First-principles data

Task: estimate the r²SCAN+rVV10 result for an N atom (in a molecule with no bond to the surface; bonded to 2 C and Ta; one of 4 alike) of intact adsorbed Ta(NMe2)5 on OH-terminated amorphous SiO₂ (4.1 OH nm⁻²) (θ = 0.69 nm⁻²) (remark: one small patch, and a learned potential made the glass; the surface is metastable, as it has a lower form; at best metastable, as a reacted form is lower).
Answer: bonded N–C distance 1.45 Å, bonded N–Ta distance 2.02 Å and height above the topmost non-hydrogen atom of the adsorbate-free surface 1.2 Å

Task: estimate the LAK + Boltzmann transport with a constant mean free path result for Ca1 Ge1 Pt1 (Pnma) (DFT-r2SCAN optimised structure, b0 < a0 < c0) (remark: the same calculation in r2SCAN missed its lab check; a component's sign depends on the scattering that is assumed).
Answer: 295 K ordinary Hall coeff. (low field, B along a, − for electrons, + for holes) 4.44 ×10⁻¹⁰ m³/C, low-field Hall coefficient R0 for H ∥ b at T = 295 K -0.102 ×10⁻¹⁰ m³/C, low-field ordinary Hall coefficient RH at 295 K for B ∥ c -2.74 ×10⁻¹⁰ m³/C and directional mean of the ordinary Hall coefficient for ωcτ ≪ 1 at 295 K (RH < 0 for electrons) 0.533 ×10⁻¹⁰ m³/C

Q: What does HSE06 on r²SCAN geometries give for the nearest metal to an H on metal at an O vacancy holding one H (charge +1) in amorphous InGaZnO₄ with a low mass density of 5.53 g cm⁻³ (remark: such values missed their lab check; a learned potential made the glass; some sites include a lasting rearrangement of the glass)?
A: The mean abs(C_Q) of ⁶⁷Zn for 4 sites with Zn as that atom is 22.1 MHz, the lower end of the range of ⁶⁷Zn C_Q magnitudes across 4 sites occupied by zinc is 19.8 MHz, the maximum magnitude of the ⁶⁷Zn quadrupolar coupling constant C_Q over 4 sites where that atom is Zn is 27.1 MHz, the 1σ scatter of absolute ⁶⁷Zn C_Q values over 4 sites occupied by Zn is 3.4 MHz, the mean abs(C_Q) of ⁷¹Ga for 14 sites with Ga as that atom is 18.2 MHz and the minimum absolute ⁷¹Ga quadrupolar coupling constant C_Q among 14 sites where that atom is Ga is 9.8 MHz.

Q: What does CCSD(T)//PBE0-D3(BJ) give for the gas-phase reaction Al(N(CH3)2)2(hfac) → Al(N(CH3)2)(hfac) + N(CH3)2 (hfac: hexafluoroacetylacetonate) (remark: not checked against measurements)?
A: The 298 K enthalpy of reaction is 288.9 kJ/mol.

Task: estimate the r²SCAN+rVV10//rev-vdW-DF2 result for the reaction SiHCl2* → SiHCl* + Cl* on Rh(211) (remark: the same calculation in rev-vdW-DF2 missed its lab check; the slab's lower magnetic state isn't used).
Answer: activation energy (Ea) relative to the adsorbed reactant state 0.01 eV

Task: estimate the DFT-r2SCAN result for a Si-on-Ga substitution (Si(Ga)) in cubic gallium monoarsenide (net charge +1 e).
Answer: Si off-centering distance d_off 0.00 Å

Task: estimate the ωB97M-V//r²SCAN+rVV10 result for the ligand transfer F* + SiCl4 → Cl* + SiFCl3, which hands Cl to a top In atom (originally bonded to 3 O and 3 F) on fluorinated bixbyite In2O3(111), with 3.4 F per nm² (1.78 nm² cell) (remark: not checked against measurements).
Answer: E_ads of the reactant prior to reaction (more negative = stronger binding) -0.52 eV, energy of the separated products relative to the separated reactants -0.95 eV, reaction energy from the separated reactants to the adsorbed products, before desorption -1.54 eV and ΔE_des of the gaseous product 0.59 eV

Q: What does ωB97X-D3(BJ) give for gaseous Ge(allyl)2⁺ (doublet, cation of: bis(allyl)germanium)?
A: The q_Hirshfeld(Ge) is 0.44 e, the least positive Hirshfeld charge on one allyl ligand is 0.28 e, the most positive Hirshfeld charge on one allyl ligand is 0.29 e, the spin population (Hirshfeld) of the germanium atom is 0.42, the lowest Hirshfeld spin population on one allyl ligand is 0.14 and the highest Hirshfeld spin population on one allyl ligand is 0.44.

Q: What does r²SCAN+rVV10 give for a freestanding Al₂O₃ thin film with (001) surfaces and 6 cation layers derived from the bulk θ structure (C2/m) (indexed on a 11.8 × 2.9 × 5.6 Å cell, 2×1 cell, with 1 × (O replaced by 2 Cl) on each face per 34 Å² cell) (remark: not checked against measurements)?
A: The CN_eff (cation layer 1 from the surface, two-face average) is 4.5, the CN_eff (cation layer 2 from the surface, two-face average) is 4.9 and the CN_eff (cation layer 3 from the surface, two-face average) is 4.9.

Task: estimate the transition-state theory on r²SCAN-D4//PBE0-D3(BJ) with Lindemann falloff result for the gas-phase reaction Al(CH3CH(CH2)CH3)2(EtCp) → AlH(CH3CH(CH2)CH3)(EtCp) + CH3C(CH2)CH3 (remark: the same calculation in ωB97M-V missed its lab check on main-group rates).
Answer: log10 of the rate constant in s⁻¹ at 300 °C in 100 Pa of N₂ 2.1

Task: estimate the r²SCAN ΔSCF on HSE06 geometries result for an O atom (bonded to 1 H at 0.99 Å, 1 Zn at 1.99 Å and 1 Hf at 2.10 Å; bonded to the added H; 0.7 Å into the amorphous InGaZnO4 from the interface) at an O vacancy with added H (charge +3; 0.2 Å into the amorphous InGaZnO4 from the interface) in a stack of HfO₂ on InGaZnO₄ (both amorphous) (remark: atoms' shifts narrowly missed their lab check; one small model of the interface; includes a wider rearrangement of the stack; atoms move off their sites; the passivant doesn't stay bonded at the defect).
Answer: O 1s CLS vs. mean BE inside defect-free a-InGaZnO₄ 0.80 eV

Q: What does transition-state theory on rev-vdW-DF2//r²SCAN+rVV10 give for the reaction Ru(cymene)(chd) → C16H21Ru* + H* (by C-H scission; Ru(cymene)(chd) = (1,3-cyclohexadiene)(p-cymene)ruthenium) at a full inhibitor layer of butanethiol (bound by BuSH → C4H9S* + ½ H2; 5.7 per nm²), less one molecule per cell, on pristine Ru(0001) (1.57 nm² surface unit cell, gas-phase pressure of 10 Pa) (remark: not checked against measurements; an unconfirmed saddle; assumes that the H is carried off; with estimated vibrations)?
A: The log₁₀ of the net reaction rate per surface site (s⁻¹) at 150 °C, side reactions ignored is -9.4, the log₁₀ of the net reaction rate per surface site (s⁻¹) at 250 °C, side reactions ignored is -8.2 and the log₁₀ of the net reaction rate per surface site (s⁻¹) at 350 °C, side reactions ignored is -7.3.